First-principles data

Cd$_{3}$(PO$_{4}$)$_{2}$ in No. 14 by DFT-r2SCAN => mean net atomic charge of Cd from Bader analysis 1.42 e, mean net atomic charge of P from Bader analysis 3.86 e, mean net atomic charge of O from Bader analysis -1.50 e
K$_{3}$TaPo$_{3}$Se in No. 160 by r2SCAN+rVV10 => V$_{zz}$ at the K nucleus -1.80 ×10²¹ V/m², potassium electric field gradient (EFG) asymmetry parameter 0.32, magnitude of e²qQ/h at the K site 2.63 MHz, maximum potassium nuclear quadrupole resonance (NQR) frequency 1.34 MHz, V$_{zz}$ at the Ta nucleus -4.01 ×10²¹ V/m², tantalum electric field gradient (EFG) asymmetry parameter 0.00
Na2PbNiO4 in P2/m by r2SCAN+U => magnitude of the Ni spin magnetic moment with spin-orbit coupling 1.70 Bohr magnetons
Sc$_{4}$PdZn$_{2}$Al in No. 166 by DFT-r2SCAN => maximum ρλ over the transport axes 17.0 ×10⁻¹⁶ Ω m²
Mg$_{3}$Hf$_{2}$Ni$_{2}$ in No. 65 by DFT-r2SCAN => mean atoms-in-molecules (AIM) basin volume for Mg 18.1 Å^3, mean atoms-in-molecules (AIM) basin volume for Hf 17.6 Å^3, mean atoms-in-molecules (AIM) basin volume for Ni 21.1 Å^3
TaFe$_{4}$Ru in No. 216 by DFT-r2SCAN => PDOS(E$_{F}$) of tantalum 5d orbitals per eV per atom of Ta 0.80, PDOS(E$_{F}$) of iron 3d orbitals per eV per atom of Fe 0.62, PDOS(E$_{F}$) of ruthenium 4d orbitals per eV per atom of Ru 0.86
Ba2AgCuTe2F2 in P-4m2 by DFT-r2SCAN => electron density-of-states effective mass 0.42 mₑ, effective density of states for electrons at room temperature 6.9e+18 per cm³, spacing of the two lowest CBs 0.41 eV, hole effective mass 0.77 mₑ, hole DOS effective mass 2.8 mₑ, effective density of states in the valence band at room temperature 1.2e+20 per cm³
Co$_{3}$Ir in No. 65 by DFT-r2SCAN => PDOS(E$_{F}$) of cobalt 3d orbitals per eV per atom of Co 0.76, PDOS(E$_{F}$) of iridium 5d orbitals per eV per atom of Ir 0.72
Sr$_{3}$P$_{6}$O$_{6}$N$_{8}$ in No. 147 by GW (G0W0 from r2SCAN) => computed E$_{g}$^dir 6.92 eV, VBM quasiparticle weight Z 0.81, spectral weight of the quasiparticle peak at the CBM 0.85, computed E$_{gap}$ with SO coupling 6.90 eV, computed smallest direct gap including spin–orbit coupling (SOC) 6.92 eV
C$_{24}$H$_{24}$N$_{4}$O$_{4}$Si in No. 2 by r2SCAN + SOC => SOC-induced valence-band spin splitting 0.00 meV, spin-splitting coefficient α$_{VB}$ 0.00 eV Å, spin-splitting energy ΔE (CB) 0.00 meV, spin-splitting strength α in the conduction band 0.00 eV Å
ScMg2Au in F-43m by DFT-r2SCAN => unscreened plasma energy of the conduction electrons 3.25 eV, lowest plasmon energy 11.97 eV, interband absorption onset energy 0.53 eV, negative of the ratio of the real to the imaginary part of the permittivity at 633 nm 0.15, solar absorptivity of the opaque material 46 %, T$_{lum}$ (film thickness 10 nm) 38 %
C$_{7}$H$_{10}$FN$_{3}$O$_{3}$S in No. 2 by r2SCAN+rVV10 => electron density-of-states effective mass 11 mₑ, effective density of states for electrons at room temperature 9e+20 per cm³, spacing of the two lowest CBs 0.15 eV, hole effective mass 2.6 mₑ, hole DOS effective mass 3.7 mₑ, effective density of states in the valence band at room temperature 1.8e+20 per cm³
Y$_{3}$AuZn$_{2}$ in No. 123 by DFT-r2SCAN => maximum ρλ over the transport axes 19.2 ×10⁻¹⁶ Ω m²
RbAt in Fm-3m by r2SCAN+rVV10 => mean atoms-in-molecules (AIM) basin volume for Rb 31.4 Å^3, mean atoms-in-molecules (AIM) basin volume for At 71.2 Å^3
Rb2MnBr4 in P21/m by r2SCAN+U+rVV10 => E$_{f}$ -1.7 eV per atom
Fr$_{2}$Cu$_{3}$SnF$_{12}$ in No. 166 by r2SCAN+U => magnetic moment per atom 0.1 μB/atom
Cr$_{3}$Rh in No. 223 by DFT-r2SCAN => interband part of Im ε(ω) at a photon energy of 0.5 eV 110, interband part of Im ε(ω) at a photon energy of 0.75 eV 63, interband part of Im ε(ω) at a photon energy of 1 eV 50, interband part of Im ε(ω) at a photon energy of 1.25 eV 34, interband part of Im ε(ω) at a photon energy of 1.5 eV 36, interband part of Im ε(ω) at a photon energy of 2 eV 29
PaRu$_{3}$H in No. 221 by DFT-r2SCAN => cell volume per atom 13 Å³/atom
ThPd$_{2}$Ge$_{2}$ in No. 139 by DFT-r2SCAN => plasma frequency 5.06 eV, Fermi velocity v$_{F}$ (rms) 6.69 ×10⁵ m/s, electrical resistivity times electron MFP 13.0 ×10⁻¹⁶ Ω m², plasma frequency along the direction where it is lowest 4.37 eV, maximum Drude plasma frequency 6.22 eV, ρ × λ (best axis) 9.04 ×10⁻¹⁶ Ω m²
TlCoCl$_{3}$ in No. 61 by r2SCAN+U => V$_{zz}$ at the Tl nucleus 4.20 ×10²¹ V/m², thallium electric field gradient (EFG) asymmetry parameter 0.47, V$_{zz}$ at the Co nucleus 8.41 ×10²¹ V/m², cobalt electric field gradient (EFG) asymmetry parameter 0.40, magnitude of e²qQ/h at the Co site 85.4 MHz, maximum cobalt nuclear quadrupole resonance (NQR) frequency 18.0 MHz
NiPtZn3Sn2 in P63/mmc, 119Sn Mössbauer spectrum by DFT-r2SCAN => isomeric shift of Sn referred to CaSnO$_{3}$ or SnO$_{2}$ 1.74 mm/s, Mössbauer quadrupole splitting of tin 0.40 mm/s, V$_{zz}$ at the Sn nucleus -4.86 ×10²¹ V/m², tin electric field gradient (EFG) asymmetry parameter 0.00
Na$_{4}$CdSi$_{2}$Se$_{6}$ in No. 5 by DFT-r2SCAN => number of electrons in occupied 4d states per Cd atom 10, occupied Cd 4d band centre relative to the VBM -7.77 eV, number of electrons in occupied 3p states per Si atom 2.4, number of electrons in occupied 4p states per Se atom 4.9, occupied Se 4p band centre relative to the VBM -1.74 eV
Mn$_{3}$VSe$_{8}$ in No. 166 by r2SCAN+rVV10 => mean atoms-in-molecules (AIM) basin volume for Mn 10.2 Å^3, mean atoms-in-molecules (AIM) basin volume for V 9.8 Å^3, mean atoms-in-molecules (AIM) basin volume for Se 27.1 Å^3
Lu$_{2}$Rh$_{3}$Cd in No. 164 by DFT-r2SCAN => interband part of Im ε(ω) at a photon energy of 3 eV 9.8, interband part of Im ε(ω) at a photon energy of 5 eV 9.0
Cu$_{3}$SnP$_{7}$ in No. 11 by DFT-r2SCAN => energy offset between the first and second valence bands 0.24 eV
C8H24N4O20P4 in P-1 by r2SCAN+rVV10 => NN H–O separation 1.01 Å, NN H–N separation 1.03 Å, NN C–H separation 1.09 Å, NN C–O separation 1.22 Å, NN P–O separation 1.48 Å
NH$_{4}$LaCl$_{4}$ in No. 88 by DFT-r2SCAN => electron density-of-states effective mass 47 mₑ, effective density of states for electrons at room temperature 8e+21 per cm³, spacing of the two lowest CBs 0.00 eV, hole effective mass 1.6 mₑ, hole DOS effective mass 1.9 mₑ, effective density of states in the valence band at room temperature 6.5e+19 per cm³
Ca$_{2}$RuOsO$_{6}$ in No. 11 by DFT-r2SCAN => magnetic moment per atom 0.4 μB/atom
C6H4F8N2P4 in P-1 by r2SCAN+rVV10 shifted to the HSE06 gap => n$_{∞}$ 1.67, clamped-ion dielectric permittivity ε(∞) 2.77, refractive index at 589 nm 1.70, double refraction at long wavelengths 0.072, optical anisotropy Δn (589 nm) 0.082, constringence 28
Y$_{8}$CuZn$_{2}$ in No. 12 by DFT-r2SCAN => maximum ρλ over the transport axes 74.7 ×10⁻¹⁶ Ω m², transport spin polarization P$_{t}$ -8 %
SrPd$_{2}$Ag in No. 166 by DFT-r2SCAN => absorptive part ε$_{2}$ of the interband dielectric function averaged from 800 to 2500 nm 22
C₁₂H₁₂AgN₃O₅ in P-1 by r2SCAN+rVV10 => V$_{zz}$ at the Ag nucleus 13.9 ×10²¹ V/m², silver electric field gradient (EFG) asymmetry parameter 0.30